r²SCAN+SOC run on Ca2MgPbGe2 (space group P-4m2), P-4m2 order with 67% unlike pairs (remark: doubtful: it includes the strain energy of another functional's geometry) finished: energy relative to the P-4m2 order with 100% unlike pairs = 21.93 meV/atom